First-principles data

crystal; symmetry; functional; colour CIELAB (L*); colour CIELAB (a*); colour CIELAB (b*); colour CIELAB (C*)
Hf2Rh3Ir3; Pmmm, no. 47; DFT-r2SCAN; 77; 7; 5; 9